DFT results

HCl-exposed β-Si3N4(0001) with 6.0 NH2/nm² and 6.0 NH/nm², after 1.3 HCl/nm² had adsorbed, removal of one surface atom as NH3(g), periodic surface cell, 1.50 nm² in area
functional: HSE06//r2SCAN+rVV10
remark: not checked against measurements; an upper bound
removal energy (at the easiest site found, with any ligands taken from the surface): 0.67 eV

reaction N2H4* → 2 NH2* on Ru(0001) precovered with 1.3 PhEt per nm², 1.59 nm² cell, PhEt: ethylbenzene
functional: harmonic transition-state theory on r2SCAN+rVV10//rev-vdW-DF2
remark: the same calculation in rev-vdW-DF2 missed its lab check on clean surfaces' barriers
log10 of the forward rate constant in s⁻¹ (200 °C): 9.7
log10 of the forward rate constant in s⁻¹ (300 °C): 10.3
log10 of the forward rate constant in s⁻¹ (400 °C): 10.8
log10 of the backward rate constant in s⁻¹ (300 °C, per site at unit coverages): -6.3

hydroxylated α-Al2O3(0001), with 15.3 bridging OH per nm², Al atom (in AlCl; bonded to Cl, and to 3 O of the surface) of the adsorbed product of the step O-H* + O-AlMeCl* → (O)2AlCl* + CH4 (earlier: AlMe2Cl monomer binds at O-H and loses Me as CH4), coverage 0.73 per nm²
functional: HSE06 ΔSCF on r2SCAN+rVV10 geometries
remark: its lab check passed, but had no case like this; its calibration, in a metal, may not carry over; the product may have lower forms
core-level Al 2p3/2 binding energy (from the vacuum level of the adsorbate-free surface, calibrated to one measured line): 77.98 eV

rock-salt AlN co-doped with 8.33 at.% Ca and 4.17 at.% V (cation basis), zero stress, one Al42Ca4V2N48 special quasirandom structure (SQS)
functional: HSE06 on r2SCAN+rVV10 geometries
remark: not checked against measurements
highest filled level relative to the wurtzite phase's (aligned at the anions): 0.25 eV
lowest empty level relative to the wurtzite phase's (aligned at the anions): -0.48 eV

monoclinic HfO2 (space group P21/c), W substituting for Hf, μ_tot(q = -2) = 2 μB, μ_tot(q = -3) = 1 μB, q = -3 in a metastable atomic configuration
functional: DD-r2SCAN
remark: one charge is never the lowest (negative U); the same atoms are lower as another defect; the host also self-traps holes; such values missed their lab check
vertical emission energy if radiative (hole capture at charge -3): 5.19 eV

Sc2Rh5GaB2 (space group P4/mbm), r2SCAN structure
functional: HSE06 + Boltzmann transport with a constant mean free path
remark: the same calculation in r2SCAN missed its lab check; so anisotropic that a polycrystal's value can lie far from the mean
ordinary weak-field Hall coefficient at 295 K (negative if electron-like) (field along a): 13.5 ×10⁻¹⁰ m³/C
ordinary weak-field Hall coefficient at 295 K (negative if electron-like) (field along c): 10.7 ×10⁻¹⁰ m³/C
ordinary weak-field Hall coefficient at 295 K (negative if electron-like) (averaged over directions): 12.6 ×10⁻¹⁰ m³/C

free pair of neutral sulfur and zinc atoms, lowest-energy state found, zero impact parameter, as a function of c.m. collision energy
functional: scalar-relativistic LDA
remark: not checked against measurements
distance of closest approach (at 1000 eV): 0.4869 Å
distance of closest approach (at 3000 eV): 0.3246 Å

ZnGaInO4 (space group P2/m), Zn-on-In antisite defect, cation-ordered structure, In site coordinated by 6 O, average distance 2.19 Å, total magnetic moment 1 μB for q = 0 and 0 μB for q = -1, metastable configuration for q = -1
functional: r2SCAN + one-dimensional multiphonon theory with HSE06 coupling
remark: from an extrapolated curve; near or past the s-wave limit, so it only shows fast capture; such values missed their lab check badly, and real capture can be far faster
direct multiphonon capture cross-section at 300 K (hole capture at charge -1): 3.7e-14 cm²

oxidation of the Ge–H bond in GeF3-H by H2O2 in aqueous solution, 3 extra explicit H2O, [etchant] = 1 M, multistep oxidation pathway
functional: LC-ωPBE-D3(BJ)/SMD//B3LYP-D4
remark: this method missed its lab check; in ωB97M-V/SMD it lies below a neighboring minimum, so is no barrier from that side
Gibbs energy of the second transition state relative to the separated reactants (H transfer, 25 °C): 38.7 kJ/mol

clean Mo(110) surface, reaction Mo(CO)6 → Mo(CO)5* + CO* at a full inhibitor layer of (dimethylamino)trimethylsilane (bound by SiMe3(NMe2) → SiC5H14N* + ½ H2; 2.0 per nm²), less one molecule per cell,, lateral cell area 1.54 nm², under 10 Pa of gas
functional: transition-state theory on optB88-vdW//r2SCAN+rVV10
remark: not checked against measurements; from a constrained structure, not a true saddle; the product can fall back, so it assumes a further step that takes 1 s; with estimated vibrations
log10 of the net rate per site in s⁻¹, ignoring competing reactions (150 °C): 3.8
log10 of the net rate per site in s⁻¹, ignoring competing reactions (250 °C): 3.5
log10 of the net rate per site in s⁻¹, ignoring competing reactions (350 °C): 3.2

amorphous ternary oxide containing indium and zinc in a mole ratio of 1 to 3, Zn atom (bonded to 4 O at 1.93 to 2.04 Å) (the higher in coupling of 2 such), defect-free quenched configuration #4
functional: r2SCAN with semicore states
remark: such values missed their lab check; a learned potential made the glass
quadrupole coupling C_Q of ⁶⁷Zn: 23.5 MHz

hydroxylated ZrO2 (monoclinic) (001), 7.5 bridging OH/nm^2, reaction O-H* + AlEt3 → O-AlEt2* + C2H6 (first ligand exchange), slab model with a 1.07 nm² lateral cell
functional: r2SCAN+rVV10
Bader charge of the reacting H atom at the transition state: 0.44 e
Bader charge of the reacting Al atom at the transition state: 2.42 e
Bader charge of the reacting C atom at the transition state: -0.54 e

gas-phase dissociative ionization e⁻ + SnMe2(NH2)2 → SnMe(NH2)2 + CH3⁺ + 2 e⁻
functional: CCSD(T)//ωB97X-D3(BJ)
remark: not checked against measurements
thermochemical threshold energy at 0 K: 12.69 eV

interstitial C inside the layer in free-standing monolayer 1T-HfS2
functional: rev-vdW-DF2
remark: a further charge may be stable
most stable charge with Fermi level in mid gap: 0.00 e

the reaction Al(C2H5)(Cp)* → Al(Cp)* + C2H5* on Al-terminated θ-CuAl2(001)
functional: rev-vdW-DF2
remark: this method missed its lab check; a bond is so stretched that an adsorbate may be little more than its pieces; the path may not begin at the reactant's pose
activation barrier from the adsorbed reactant: 0.37 eV

gas-phase bond fission of GeH2FCl yielding GeH2Cl + F
functional: r2SCAN-D4//ωB97X-D3(BJ)
remark: not checked against measurements
bond dissociation energy at 0 K: 5.30 eV